Simulation summary

| crystal | space group | functional | result |
|---|---|---|---|
| Os$_2$B | P6$_3$/mmc, #194 | PBEsol | density 18.83 g/cm³; energy above competing phases 178 meV/atom; states at Fermi level 0.58 per eV per atom |
| V$_4$TiB$_6$ | Cmmm, #65 | r2SCAN | density 5.41 g/cm³; energy above competing phases 17 meV/atom; cohesive energy 6.46 eV/atom; states at Fermi level 0.23 per eV per atom |
| InTbF$_4$ | P3m1, #156 | r2SCAN | density 5.73 g/cm³; energy above competing phases 129 meV/atom |
| B$_4$As$_3$P | P$\bar{4}$3m, #215 | r2SCAN | density 4.72 g/cm³; energy above competing phases 32 meV/atom; cohesive energy 4.78 eV/atom |
| NiRb$_2$F$_5$ | P4/mmm, #123 | r²SCAN+U | density 3.75 g/cm³; energy above competing phases -9 meV/atom |
| Zn$_2$BaSb$_2$ | Pnma, #62 | r2SCAN | density 6.08 g/cm³; energy above competing phases -64 meV/atom; cohesive energy 2.68 eV/atom |
| Ti$_2$CoNdPbSrO$_9$ | P3c1, #158 | r²SCAN+rVV10 | density 7.17 g/cm³; energy above competing phases 26 meV/atom |
| Zn2NiO4 | P4122 | r²SCAN+U | density 6.01 g/cm³; energy above competing phases 35 meV/atom |
| Cu$_7$Ru | Fm$\bar{3}$m, #225 | r2SCAN | density 9.58 g/cm³; cohesive energy 4.05 eV/atom; states at Fermi level 0.619 per eV per atom |
| Al$_4$CuSc | I4/mmm, #139 | r2SCAN | density 3.82 g/cm³; energy above competing phases 34 meV/atom; cohesive energy 4.10 eV/atom; states at Fermi level 0.28 per eV per atom |
| Mg$_3$B$_2$O$_2$ | R$\bar{3}$m, #166 | rev-vdW-DF2 | density 3.14 g/cm³; energy above competing phases 30 meV/atom; states at Fermi level 0.11 per eV per atom |
| TmTa5B12 | Pmmm | r2SCAN | density 11.82 g/cm³; states at Fermi level 0.24 per eV per atom |
| K$_{10}$GeP$_4$O$_{16}$ | P1, #1 | r2SCAN | density 2.67 g/cm³; energy above competing phases 14 meV/atom; cohesive energy 4.64 eV/atom |
| CuBSe$_2$ | P$\bar{4}$m2, #115 | r2SCAN | density 5.68 g/cm³; energy above competing phases 142 meV/atom; cohesive energy 3.87 eV/atom |
| LaCu2Ga8 | I4/mmm | r2SCAN | density 7.01 g/cm³; energy above competing phases 19 meV/atom; cohesive energy 3.45 eV/atom; states at Fermi level 0.26 per eV per atom |
| RuFe$_2$S$_6$ | P$\bar{3}$, #147 | r²SCAN+rVV10 | density 5.47 g/cm³; energy above competing phases 18 meV/atom; cohesive energy 4.50 eV/atom |
| Cr$_2$GaTe$_4$ | Fd$\bar{3}$m, #227 | r2SCAN | density 5.91 g/cm³; energy above competing phases 28 meV/atom; cohesive energy 3.13 eV/atom; states at Fermi level 0.30 per eV per atom |
| BSb$_3$N | P321, #150 | r2SCAN | density 5.44 g/cm³; energy above competing phases 80 meV/atom; cohesive energy 4.20 eV/atom; states at Fermi level 0.44 per eV per atom |
| Be$_7$ZnCd$_2$Te$_{10}$ | Pmm2, #25 | r²SCAN+rVV10 | density 5.38 g/cm³; energy above competing phases 37 meV/atom; cohesive energy 3.27 eV/atom |
| W$_2$Zr$_3$N$_8$ | Cmce, #64 | r2SCAN | density 7.15 g/cm³; cohesive energy 6.61 eV/atom |
| Zn$_2$IrRh$_3$Hf$_2$ | Pn$\bar{3}$m, #224 | r2SCAN | density 13.55 g/cm³; energy above competing phases -2 meV/atom; cohesive energy 5.78 eV/atom; states at Fermi level 0.12 per eV per atom |
| K2NaTlZn6O8 | P1 | r2SCAN | density 5.34 g/cm³; energy above competing phases 47 meV/atom |
| Ti$_2$CrFe$_2$O$_8$ | Pc, #7 | r²SCAN+U | density 4.79 g/cm³; energy above competing phases 42 meV/atom |
| majindeite (Mo$_3$Mg$_2$O$_8$) | - | r2SCAN | density 5.42 g/cm³; energy above competing phases -57 meV/atom; cohesive energy 5.74 eV/atom |
| Fe$_8$Rb$_2$CsTe$_8$ | Immm, #71 | r2SCAN | density 5.22 g/cm³; energy above competing phases 51 meV/atom; cohesive energy 3.45 eV/atom; states at Fermi level 0.34 per eV per atom |
| MnZnO$_2$ | Pmn2$_1$, #31 | r2SCAN | density 5.10 g/cm³; energy above competing phases 21 meV/atom; cohesive energy 4.35 eV/atom |
| ZnBe$_6$Cu$_6$ | I4/mmm, #139 | r2SCAN | density 6.48 g/cm³; energy above competing phases 24 meV/atom; cohesive energy 3.77 eV/atom; states at Fermi level 0.23 per eV per atom |
| Rh$_2$Mg$_2$B | Cmmm, #65 | r2SCAN | density 6.19 g/cm³; energy above competing phases -14 meV/atom; cohesive energy 4.65 eV/atom; states at Fermi level 0.19 per eV per atom |
| LiSe | C2/m, #12 | r²SCAN+D4 | density 3.27 g/cm³ |
| Zr$_6$C$_5$N | C2/m, #12 | r2SCAN | density 6.66 g/cm³; energy above competing phases -2 meV/atom; cohesive energy 7.61 eV/atom; states at Fermi level 0.15 per eV per atom |
| BiSbTe$_3$ | C2/m, #12 | r²SCAN+rVV10 | density 6.88 g/cm³; energy above competing phases 10 meV/atom; cohesive energy 2.76 eV/atom |
| Ni$_2$CaO$_4$ | Pbcm, #57 | r2SCAN | density 5.25 g/cm³; energy above competing phases 25 meV/atom; cohesive energy 4.95 eV/atom |